DFT results

BaMgS₂ in Pnma, (102) surface plane by r2SCAN meta-GGA -> E_surf 0.57 J/m²
AgCdTeI in P3m1, (10-13) surface plane by r2SCAN+rVV10 -> E_surf 0.33 J/m²
Zr₆MnRu₃Al₂O₂ in Imm2, (001) surface plane by r2SCAN meta-GGA -> E_surf 2.10 J/m²
Ti₂NiB₃ in Cmcm, (131) surface plane, spin-restricted by r2SCAN meta-GGA -> E_surf 2.94 J/m²